At the r²SCAN level, GaTi₃N₂ in P6₃/mmc, No. 194 shows an Allen-Dynes logarithmic average frequency ω_ln calculated with the r2SCAN functional of 35.5 meV, a r2SCAN London penetration depth λ_L in the clean limit of 90 nm, an intrinsic coherence length ξ_0 from r²SCAN of 40 nm, a relative width of the superconducting gap distribution on the Fermi surface (r2SCAN functional) of 42 % and a λ⟨ω²⟩ (r2SCAN) of 1205 meV².

At the r²SCAN level, MgZnGe in P4/nmm, No. 129 shows a mean energy for a set of vacant lattice sites of 0.16 eV.